We ran optB88-vdW//rev-vdW-DF2 on SiCl2CH3* → SiClCH3* + Cl* on Mo(110) (remark: the same calculation in rev-vdW-DF2 missed its lab check; further bonds break past the saddle; the top lies below the separated reactants or products) and found that its activation barrier from the adsorbed reactant is -0.01 eV.
When the adsorbed-state dissociation Co(CH3CH(CH3)NCHCHNC(CH3)CH3)* → Co* + CH3CH(CH3)NCHCHNC(CH3)CH3* on CoAl(110) terminated by both Al and Co is calculated with optB88-vdW//rev-vdW-DF2 (remark: the same calculation in rev-vdW-DF2 missed its lab check; the saddle has no imaginary mode on a rigid slab; the program warned about an electronic state), the activation barrier from the adsorbed reactant is 1.02 eV.
We ran r²SCAN+rVV10//rev-vdW-DF2 on the reaction Mo(NH)(OH)Cl2* → Mo(NH)(OH)Cl* + Cl* on Mo/N-terminated β-Mo2N(001) (remark: the same calculation in rev-vdW-DF2 missed its lab check; the program warned about an electronic state) and found that its activation barrier from the adsorbed reactant is 0.74 eV.
When loss of one Cl atom from adsorbed SiCl3CH3 to the surface, forming SiCl2CH3* and Cl*, on Si-terminated NiSi2(111) is calculated with optB88-vdW//rev-vdW-DF2 (remark: the same calculation in rev-vdW-DF2 missed its lab check), the activation barrier from the adsorbed reactant is 0.65 eV and the energy of the transition state relative to the gas-phase reactant is 0.12 eV.
We ran optB88-vdW//rev-vdW-DF2 on the surface dissociation step Sc(C2H5)Cl2* + * → Sc(C2H4)Cl2* + H* on Al/Sc-terminated Al3Sc(111) (remark: the same calculation in rev-vdW-DF2 missed its lab check; the barrier may be too low, as DFT didn't follow the whole path) and found that its activation barrier from the adsorbed reactant is 0.81 eV.
We ran r²SCAN+rVV10//rev-vdW-DF2 on the reaction COOH* → CO* + OH* on N-terminated ε-TaN(10-11) (remark: the same calculation in rev-vdW-DF2 missed its lab check) and found that its activation barrier from the adsorbed reactant is 0.67 eV.
We ran rev-vdW-DF2 on the reaction BHCl* → BCl* + H* on Ru(0001) (remark: this method missed its lab check) and found that its activation barrier from the adsorbed reactant is 0.03 eV.
When dissociation of adsorbed SiHF2 into adsorbed SiF2 and an adsorbed H atom on Ni-terminated δ-Ni2Si(100) (axes b < a < c) is calculated with optB88-vdW//rev-vdW-DF2 (remark: the same calculation in rev-vdW-DF2 missed its lab check; the top lies below the separated reactants or products), the activation barrier from the adsorbed reactant is 0.31 eV.
We ran rev-vdW-DF2 on the reaction CHCHCHC* → CCHCHC* + H* on Si/Ti-terminated C54-TiSi2(131) (axes a < b < c) (remark: this method missed its lab check) and found that its activation barrier from the adsorbed reactant is 1.00 eV.
When the reaction Rh(hfac)(CO)* → Rh(hfac)* + CO* on Rh(111) (hfac: hexafluoroacetylacetonate) is calculated with optB88-vdW//rev-vdW-DF2 (remark: the same calculation in rev-vdW-DF2 missed its lab check), the activation barrier from the adsorbed reactant is 0.51 eV.
We ran rev-vdW-DF2 on the reaction CH3NH2* → CH2NH2* + H* on Ir(111) (remark: this method missed its lab check) and found that its activation barrier from the adsorbed reactant is 0.90 eV and its energy of the transition state relative to the gas-phase reactant is -0.63 eV.
When cyclo[CH(SiI3)CHCHCHCH]* → Cp(ads) + SiI3* on the Si-terminated (10-12) surface of TaSi2 is calculated with optB88-vdW//rev-vdW-DF2 (remark: the same calculation in rev-vdW-DF2 missed its lab check), the activation barrier from the adsorbed reactant is 0.88 eV and the energy of the transition state relative to the gas-phase reactant is -0.61 eV.
We ran RPBE//rev-vdW-DF2 on the transformation of the adsorbed CCCHCHCH ring into CHCHCHCC* at the Si-terminated PtSi(011) surface (axes chosen so that b < a < c) and found that its activation barrier from the adsorbed reactant is 2.64 eV.
When AlClF2_ad → AlClF_ad + F_ad on Al-terminated γ-TiAl (110) is calculated with RPBE//rev-vdW-DF2, the activation barrier from the adsorbed reactant is 0.64 eV and the energy of the transition state relative to the gas-phase reactant is -0.94 eV.
We ran optB88-vdW//rev-vdW-DF2 on the surface reaction CH3CH* → CH3C* + H* on the Si-terminated MnP-type RhSi(011) surface (axes b < a < c) (remark: the same calculation in rev-vdW-DF2 missed its lab check) and found that its activation barrier from the adsorbed reactant is 1.33 eV.
We ran optB88-vdW//rev-vdW-DF2 on C2H4* → CH2CH* + H* on Pt(111) (remark: the same calculation in rev-vdW-DF2 missed its lab check) and found that its activation barrier from the adsorbed reactant is 0.84 eV and its energy of the transition state relative to the gas-phase reactant is -0.62 eV.